DFT results

formula; symmetry; system; theory; remark; result
C substituting for O, with H added, near the a-SiO2/a-InGaZnO4 interface; -; 6.7 Å deep in a-InGaZnO4, measured from interface 2; TASK; "one site in one model; shallow levels aren't counted; the passivant doesn't stay bonded at the defect; a nearby site is lower; a lower state of another sort isn't counted; includes a wider rearrangement of the stack; its depth differs with its charge"; "stable charge state at the VBM of amorphous InGaZnO4 7 e; stable charge state at the CBM of amorphous InGaZnO4 3 e"
monoclinic hafnia; -; Al_Hf–In_Hf center, charge -1, spin 1/2, about C1 symmetry, nucleus: Hf with 7 O at 2.03 to 2.29 Å, 2.13 Å from the atom with the most spin; r2SCAN on HSE06 geometries; this charge is never the stable one; Voronoi spin population of the atom -0.014 electrons
theta-aluminum oxide; -; N_O–H_i center, charge +1, spin 1/2, on the O site with 3 Al at a mean 1.79 Å, about C1 symmetry, nucleus: O with 3 Al at 1.75 to 1.88 Å, 2.84 Å from the atom with the most spin; r2SCAN on HSE06 geometries; "this charge is never the stable one; in a test radical the isotropic part was over 25% off the all-electron value"; "isotropic part of the ¹⁷O hyperfine tensor -2.68 MHz; anisotropic part b of the ¹⁷O hyperfine interaction (A∥ = a_iso + 2b) -2.73 MHz"
Al2MgO4 spinel; -; bismuth on the aluminum site; r2SCAN with HSE06 band edges; "spin-orbit coupling matters here, and is left out; a charge may not be stable; the host's gap may be too narrow"; "(0/-) level relative to the valence band maximum 6.32 eV; (0/-) level's depth below the conduction band minimum 0.86 eV; (-/2-) level relative to the valence band maximum 6.32 eV; (-/2-) level's depth below the conduction band minimum 0.86 eV"
the gas-phase abstraction Ru(cymene)(chd) + CH3 → Ru(cyclo[CH2CHCHCHCHCH])(cymene) + CH4; -; chd: 1,3-cyclohexadiene, cymene: p-cymene; ωB97M-V//ωB97X-D3(BJ); this method missed its lab check on transition metals' reaction enthalpies; "enthalpy of reaction at 298 K -83.6 kJ mol⁻¹; ΔG_rxn (100 °C, 1 bar) -86.0 kJ mol⁻¹; ΔG_rxn (200 °C, 1 bar) -86.3 kJ mol⁻¹; ΔG_rxn (300 °C, 1 bar) -86.4 kJ mol⁻¹; ΔG_rxn (400 °C, 1 bar) -86.5 kJ mol⁻¹"
CoO in its bulk form; Fm-3m; etch reaction CoO(s) + 2 HCl(g) + 2 CO(g) → CoCl2(CO)2(g) + H2O(g); RPBE//r2SCAN+rVV10; "only r2SCAN+rVV10 has a lab check's verdict; another spin state is close in energy"; overall reaction energy, normalised to the number of atoms removed -2.14 eV
reaction HfH(cyclo[CCHCHCHCH])Cl* → HfHCl* + cyclo[CCHCHCHCH]* on Hf/N-terminated HfN(100); -; -; optB88-vdW//rev-vdW-DF2; "the same calculation in rev-vdW-DF2 missed its lab check; DFT didn't follow the whole path"; activation energy from the adsorbed reactant 2.00 eV
phosphorus at the coincidence interface joining Ru(0001) to a graphene bilayer; -; substituting for Ru 3.3 Å from the interface plane, one solute atom per 0.82 nm², matched at 13:16 surface cells, rotated by 13.9°, graphene strained by -1% and -1%; r2SCAN+rVV10; "not checked against measurements; an idealized interface, with no sites tried inside the graphene"; E_seg vs. substitutional solute in bulk Ru (E_seg < 0: segregation favored) -0.20 eV
ScF3(100) at its sixfold site; -; reaction Sc* + 3 F* + 2 NH3(g) → Sc vacancy + ScF3(NH3)2(g) at a top Sc atom (originally bonded to 6 F), 1.62 nm² cell; rev-vdW-DF2//r2SCAN+rVV10; "not checked against measurements; includes a rearrangement of the surface; the vacancy's form may be peculiar to r2SCAN+rVV10"; overall reaction energy, normalised to the number of atoms removed 1.96 eV
the reaction SiH(CH3)3* → SiH(CH3)2* + CH3* on Ru(0001) precovered with 2.5 acac per nm²; -; 1.59 nm² cell, acac: acetylacetonate; harmonic transition-state theory on r2SCAN+rVV10//rev-vdW-DF2; "the same calculation in rev-vdW-DF2 missed its lab check on clean surfaces' barriers; the saddle has no imaginary mode on a rigid slab; any barrier to entering the layer is left out; DFT didn't follow the whole path; an earlier saddle may be higher; may be too fast, as any rise to the separated fragments isn't counted"; log10 of the unblocked reaction probability per gas-surface encounter at 300 °C (no blocking by the layer) -6.4
clean platinum (111) surface; -; ordered monolayer of the carboxylic acid C12H24O2 (R-COOH → RCOO* + ½ H2, R = undecyl), areal density 5 nm⁻², 1-molecule supercell; rev-vdW-DF2; "this kind of calculation missed its lab check; such tilts were far too large"; tail-group tilt (from surface normal) 33 deg
surface reaction CH3OH_ads → CH3O_ads + H_ads on Mo(321) with 3.0 × 10¹⁴ cm⁻² of preadsorbed (CH3)3CN; -; surface cell area 1.67 nm²; rev-vdW-DF2; "this method missed its lab check on clean surfaces' barriers; the layer has a lower arrangement that the search missed; the search may have missed a lower arrangement of the layer; any barrier to entering the layer is left out"; saddle-point energy with respect to the gaseous reactant -0.53 eV